According to a learned potential, which relaxed it where DFT didn't, monoclinic Zn2Na4B2O7 [C2] has a V (MLIP-relaxed) of 11.76 A^3/atom, a formation energy of the structure optimised solely with a machine-learnt potential of -2.155 eV per atom and an energy above the convex hull after relaxation with a machine-learned potential alone of 55 meV/atom.

At the a learned potential, which relaxed it where DFT didn't level, MnTlSbAs [P4/nmm] shows a V (MLIP-relaxed) of 25.68 A^3/atom, a formation energy of the structure optimised solely with a machine-learnt potential of -0.033 eV per atom and an energy above the convex hull after relaxation with a machine-learned potential alone of 148 meV/atom.

According to a learned potential, which relaxed it where DFT didn't, tetragonal AlFe2Sr3O8 [P4/mmm] has a V (MLIP-relaxed) of 12.05 A^3/atom, a formation energy of the structure optimised solely with a machine-learnt potential of -2.651 eV per atom and an energy above the convex hull after relaxation with a machine-learned potential alone of 57 meV/atom.

According to a learned potential, which relaxed it where DFT didn't, monoclinic FeCoHTeO6 [Pc] has a V (MLIP-relaxed) of 9.87 A^3/atom, a formation energy of the structure optimised solely with a machine-learnt potential of -1.343 eV per atom and an energy above the convex hull after relaxation with a machine-learned potential alone of 29 meV/atom.

According to a learned potential, which relaxed it where DFT didn't, monoclinic RuSrF5 [C2/c] has a V (MLIP-relaxed) of 16.32 A^3/atom, a formation energy of the structure optimised solely with a machine-learnt potential of -2.767 eV per atom and an energy above the convex hull after relaxation with a machine-learned potential alone of 15 meV/atom.

According to the learned potential PET-OMATPES, at its own relaxed structure and not DFT's, EuO3H4Cl [P21/m] has a V (MLIP-relaxed) of 11.12 A^3/atom, a formation energy of the structure optimised solely with a machine-learnt potential of -1.661 eV per atom and an energy above the convex hull after relaxation with a machine-learned potential alone of 25 meV/atom.

At the a learned potential, which relaxed it where DFT didn't level, orthorhombic GdRbTeS [Pmmn] shows a V (MLIP-relaxed) of 32.89 A^3/atom, a formation energy of the structure optimised solely with a machine-learnt potential of -1.845 eV per atom and an energy above the convex hull after relaxation with a machine-learned potential alone of 5 meV/atom.

According to the learned potential PET-MAD, at its own relaxed structure and not DFT's, tetragonal AlLa2NaO5 [I4/mcm] has a V (MLIP-relaxed) of 14.35 A^3/atom, a formation energy of the structure optimised solely with a machine-learnt potential of -3.207 eV per atom and an energy above the convex hull after relaxation with a machine-learned potential alone of 103 meV/atom.

At the a learned potential, which relaxed it where DFT didn't level, rhombohedral V2Ni2Sr4O11 [R-3m] shows a V (MLIP-relaxed) of 13.04 A^3/atom, a formation energy of the structure optimised solely with a machine-learnt potential of -2.644 eV per atom and an energy above the convex hull after relaxation with a machine-learned potential alone of 52 meV/atom.

At the a learned potential, which relaxed it where DFT didn't level, triclinic Fe2O3 [P-1] shows a V (MLIP-relaxed) of 10.72 A^3/atom, a formation energy of the structure optimised solely with a machine-learnt potential of -1.689 eV per atom and an energy above the convex hull after relaxation with a machine-learned potential alone of 64 meV/atom.

According to a learned potential, which relaxed it where DFT didn't, trigonal Mn6Y2O9 [P-31m] has a V (MLIP-relaxed) of 12.16 A^3/atom, a formation energy of the structure optimised solely with a machine-learnt potential of -2.530 eV per atom and an energy above the convex hull after relaxation with a machine-learned potential alone of 82 meV/atom.

According to a learned potential, which relaxed it where DFT didn't, monoclinic Lu2Se3 [P21/m] has a V (MLIP-relaxed) of 25.32 A^3/atom, a formation energy of the structure optimised solely with a machine-learnt potential of -2.056 eV per atom and an energy above the convex hull after relaxation with a machine-learned potential alone of 75 meV/atom.

According to a learned potential, which relaxed it where DFT didn't, orthorhombic TiO4H4 [Aea2] has a V (MLIP-relaxed) of 7.77 A^3/atom, a formation energy of the structure optimised solely with a machine-learnt potential of -1.704 eV per atom and an energy above the convex hull after relaxation with a machine-learned potential alone of 129 meV/atom.

At the a learned potential, which relaxed it where DFT didn't level, orthorhombic Mn2O3 [Pbcn] shows a V (MLIP-relaxed) of 9.84 A^3/atom, a formation energy of the structure optimised solely with a machine-learnt potential of -1.977 eV per atom and an energy above the convex hull after relaxation with a machine-learned potential alone of 62 meV/atom.

At the the learned potential PET-MAD, at its own relaxed structure and not DFT's level, trigonal MoNaSbO6 [P3] shows a V (MLIP-relaxed) of 13.31 A^3/atom, a formation energy of the structure optimised solely with a machine-learnt potential of -1.800 eV per atom and an energy above the convex hull after relaxation with a machine-learned potential alone of 104 meV/atom.

At the the learned potential PET-MAD, at its own relaxed structure and not DFT's level, orthorhombic Y2CaP2 [Immm] shows a V (MLIP-relaxed) of 28.25 A^3/atom, a formation energy of the structure optimised solely with a machine-learnt potential of -1.375 eV per atom and an energy above the convex hull after relaxation with a machine-learned potential alone of 137 meV/atom.